Calculated properties

We ran ωB97M-V//ωB97X-D3(BJ) on the reactant complex of the gas-phase ligand exchange Ru(EtCp)2 + AlH3 → RuH(EtCp) + AlH2(EtCp) (multiplicity = 1) (remark: not checked against measurements) and found that its enthalpy at 298 K relative to the separated reactants is -41.8 kJ/mol. We ran PW6B95-D3(BJ)//ωB97X-D3(BJ) on the reactant complex of the gas-phase protolysis Rh(Me-amd)(CO)2 + HI → RhI(CO)2 + HMe-amd (singlet; HMe-amd: N,N'-dimethylacetamidine, Me-amd: N,N'-dimethylacetamidinate) (remark: not checked against measurements) and found that its enthalpy at 298 K relative to the separated reactants is -35.7 kJ/mol. When an intermediate local minimum on the potential energy surface for the gas-phase addition OsO4 + BH3 → OsH(O)3(BH2O) (spin multiplicity 1, containing both the breaking and the forming bonds) is calculated with PW6B95-D3(BJ)//ωB97X-D3(BJ) (remark: not checked against measurements), the enthalpy at 298 K relative to the separated reactants is -43.0 kJ/mol. We ran PW6B95-D3(BJ)//ωB97X-D3(BJ) on the pre-reactive complex for gas-phase ligand exchange between Nb(CH3)3Cl2 and AlH3 to form NbH(CH3)3Cl and AlH2Cl (multiplicity = 1) (remark: not checked against measurements) and found that its enthalpy at 298 K relative to the separated reactants is -75.5 kJ/mol. We ran PBE0-D3(BJ)//ωB97X-D3(BJ) on the product complex of the gas-phase ligand exchange HfI4 + Al(CH3)3 → Hf(CH3)I3 + Al(CH3)2I (singlet) (remark: not checked against measurements) and found that its enthalpy at 298 K relative to the separated reactants is -63.3 kJ/mol. When the pre-reactive complex of the abstraction Ga(CH3)3 + CH3 → Ga(CH2)(CH3)2 + CH4 in the gas phase (spin doublet) is calculated with r2SCAN-D4//ωB97X-D3(BJ) (remark: not checked against measurements), the enthalpy at 298 K relative to the separated reactants is -22.0 kJ/mol. When the reactant complex of the gas-phase ligand exchange Cu(acac)2 + AlCl3 → Cu(acac)Cl + Al(acac)Cl2 (doublet; acac: acetylacetonate) is calculated with PBE0-D3(BJ)//ωB97X-D3(BJ) (remark: not checked against measurements), the enthalpy at 298 K relative to the separated reactants is -161.7 kJ/mol. We ran r2SCAN-D4//ωB97X-D3(BJ) on an intermediate of the gas-phase ligand exchange BCl3 + Al(N(CH3)2)3 → BCl2N(CH3)2 + Al(N(CH3)2)2Cl (spin multiplicity 1, containing both the breaking and the forming bonds) (remark: not checked against measurements) and found that its enthalpy at 298 K relative to the separated reactants is -162.7 kJ/mol. When the reactant complex of the gas-phase ligand exchange Ir(acac)(CO)2 + Al(CH3)3 → Ir(CH3)(CO)2 + Al(acac)(CH3)2 (singlet; acac: acetylacetonate) is calculated with ωB97M-V//ωB97X-D3(BJ) (remark: not checked against measurements), the enthalpy at 298 K relative to the separated reactants is -55.0 kJ/mol. When the pre-reactive complex for gas-phase ligand exchange between TiF4 and Al(C2H5)3 to form Ti(C2H5)F3 and Al(C2H5)2F (multiplicity = 1) is calculated with ωB97M-V//ωB97X-D3(BJ) (remark: not checked against measurements), the enthalpy at 298 K relative to the separated reactants is -26.7 kJ/mol. We ran ωB97M-V//ωB97X-D3(BJ) on the product complex for the gas-phase ligand-exchange reaction TiI4 + AlCl3 → TiClI3 + AlCl2I (multiplicity = 1) (remark: not checked against measurements) and found that its enthalpy at 298 K relative to the separated reactants is -53.0 kJ/mol. When the pre-reactive complex for gas-phase ligand exchange between MoCl4 and SiH2I2 to form MoCl3I and SiH2ClI (triplet electronic state) is calculated with PW6B95-D3(BJ)//ωB97X-D3(BJ) (remark: not checked against measurements), the enthalpy at 298 K relative to the separated reactants is -23.5 kJ/mol. We ran r2SCAN-D4//ωB97X-D3(BJ) on the reactant complex of the gas-phase reaction Si(CH3)3(NHSi(CH3)3) + Si(NH2)(OSiH3)3 → Si(CH3)3(NHSi(OSiH3)3) + Si(CH3)3(NH2) (singlet; second reactant: a molecular model of an amino group on oxide; surface modeled: silicon oxynitride) (remark: not checked against measurements) and found that its enthalpy at 298 K relative to the separated reactants is -31.4 kJ/mol. We ran PW6B95-D3(BJ)//ωB97X-D3(BJ) on an intermediate complex in the ligand exchange MoOCl4 + Al(CH3)3 → MoO(CH3)Cl3 + Al(CH3)2Cl in the gas phase (spin multiplicity 1, containing both the breaking and the forming bonds) (remark: not checked against measurements) and found that its enthalpy at 298 K relative to the separated reactants is -48.6 kJ/mol. We ran PW6B95-D3(BJ)//ωB97X-D3(BJ) on the reactant complex of the gas-phase protolysis TaF5 + HCOOH → Ta(HCOO)F4 + HF (singlet) (remark: not checked against measurements) and found that its enthalpy at 298 K relative to the separated reactants is -105.1 kJ/mol. We ran ωB97M-V//ωB97X-D3(BJ) on the reactant complex of the gas-phase insertion SiH2Cl2 + SiH2 → SiH2ClSiH2Cl (singlet) (remark: not checked against measurements) and found that its enthalpy at 298 K relative to the separated reactants is -73.4 kJ/mol. We ran PW6B95-D3(BJ)//ωB97X-D3(BJ) on the post-reactive complex in the gas-phase abstraction reaction of MoBr4 with SiH3 to give MoBr3 and SiH3Br (S = 3/2) (remark: not checked against measurements) and found that its enthalpy at 298 K relative to the separated reactants is -126.4 kJ/mol. When the product complex of the gas-phase silylation Al(CH3CH(CH3)O)(CH3)2 + Si2H6 → Al(CH3CH(CH3)O)(SiH3)(CH3) + SiH3CH3 (multiplicity = 1) is calculated with ωB97M-V//ωB97X-D3(BJ) (remark: not checked against measurements), the enthalpy at 298 K relative to the separated reactants is -25.0 kJ/mol. When the pre-reactive complex for gas-phase ligand exchange between SiCl4 and Al(C2H5)3 to form SiCl3CH2CH3 and Al(C2H5)2Cl (multiplicity = 1) is calculated with PW6B95-D3(BJ)//ωB97X-D3(BJ) (remark: not checked against measurements), the enthalpy at 298 K relative to the separated reactants is -25.3 kJ/mol. When the product complex of the gas-phase ligand exchange SiH3N(CH3)2 + Zn(C2H5)2 → SiH2(CH2CH3)(N(CH3)2) + ZnH(C2H5) (singlet) is calculated with ωB97M-V//ωB97X-D3(BJ) (remark: not checked against measurements), the enthalpy at 298 K relative to the separated reactants is -73.9 kJ/mol. When the product complex for the gas-phase ligand-exchange reaction MoO2Cl2 + AlI3 → MoO2ClI + AlClI2 (multiplicity = 1) is calculated with ωB97M-V//ωB97X-D3(BJ) (remark: not checked against measurements), the enthalpy at 298 K relative to the separated reactants is -95.8 kJ/mol. When the reactant-side complex (gas-phase silylation, InF3 + Si2H6 → In(SiH3)F2 + SiH3F) (multiplicity = 1) is calculated with PW6B95-D3(BJ)//ωB97X-D3(BJ) (remark: not checked against measurements), the enthalpy at 298 K relative to the separated reactants is -40.9 kJ/mol. We ran r2SCAN-D4//ωB97X-D3(BJ) on the reactant complex of the gas-phase reaction Mo(cyclo[CH2CHCHCHCHCHCH])(CO)2 + Si(OH)(NH2)3 → MoH(cyclo[CH2CHCHCHCHCHCH])(OSi(NH2)3)(CO)2 (singlet; second reactant: a molecular model of a silanol on nitride; surface modeled: silicon nitride) (remark: not checked against measurements) and found that its enthalpy at 298 K relative to the separated reactants is -121.3 kJ/mol. We ran PBE0-D3(BJ)//ωB97X-D3(BJ) on the reactant complex of the gas-phase oxidative addition Ir(Me-amd)(CO) + NH3 → IrH(Me-amd)(NH2)(CO) (singlet; Me-amd: N,N'-dimethylacetamidinate) (remark: not checked against measurements) and found that its enthalpy at 298 K relative to the separated reactants is -166.6 kJ/mol. We ran ωB97M-V//ωB97X-D3(BJ) on the reactant complex for MoOCl4(g) + Si(OH)2(OSiH3)2(g) → MoO(OSi(OH)(OSiH3)2)Cl3(g) + HCl(g) (singlet; second reactant: a molecular model of a geminal silanol; surface modeled: silica) (remark: not checked against measurements) and found that its enthalpy at 298 K relative to the separated reactants is -70.9 kJ/mol. When the reactant complex of the gas-phase reaction Zr(N(CH3)2)4 + cyclo[NHSiH2NHSiH2] → Zr(cyclo[NSiH2NHSiH2])(N(CH3)2)3 + HN(CH3)2 (singlet; second reactant: a molecular model of a silazane ring of two Si; surface modeled: silicon nitride) is calculated with ωB97M-V//ωB97X-D3(BJ) (remark: not checked against measurements; a structure keeps a stray imaginary mode), the enthalpy at 298 K relative to the separated reactants is -78.2 kJ/mol. We ran ωB97M-V//ωB97X-D3(BJ) on the product complex for the gas-phase protonolysis reaction IrF6 + HCOOH → Ir(HCOO)F5 + HF (S = 3/2) (remark: not checked against measurements; strong spin-orbit coupling is left out) and found that its enthalpy at 298 K relative to the separated reactants is -2.0 kJ/mol. When the reactant complex of the gas-phase oxidative addition CuI + SiH2Cl2 → CuH(SiHCl2)I (singlet) is calculated with PW6B95-D3(BJ)//ωB97X-D3(BJ) (remark: not checked against measurements), the enthalpy at 298 K relative to the separated reactants is -73.2 kJ/mol. We ran PW6B95-D3(BJ)//ωB97X-D3(BJ) on an intermediate of the gas-phase reaction Al(CH3)3 + Si(OH)3(Si(OH)3) → Al(Si(OH)3)(CH3)2 + Si(OH)3(CH3) (singlet, whose only reacting bonds are the old Si-Si and the new Si-C; second reactant: a molecular model of an oxygen vacancy, which is an Si-Si bond; surface modeled: silica) (remark: not checked against measurements) and found that its enthalpy at 298 K relative to the separated reactants is -89.8 kJ/mol. When the product complex of the gas-phase abstraction TiBr4 + H → TiBr3 + HBr (doublet) is calculated with PW6B95-D3(BJ)//ωB97X-D3(BJ) (remark: not checked against measurements), the enthalpy at 298 K relative to the separated reactants is -99.8 kJ/mol. When the product complex for the gas-phase ligand-exchange reaction MoO2Br2 + Al(C2H5)3 → MoO2(C2H5)Br + Al(C2H5)2Br (multiplicity = 1) is calculated with PW6B95-D3(BJ)//ωB97X-D3(BJ) (remark: not checked against measurements), the enthalpy at 298 K relative to the separated reactants is -175.8 kJ/mol. We ran r2SCAN-D4//ωB97X-D3(BJ) on the reactant complex of the gas-phase addition WOF4 + NH3 → W(NH2)(OH)F4 (singlet) (remark: not checked against measurements) and found that its enthalpy at 298 K relative to the separated reactants is -68.0 kJ/mol.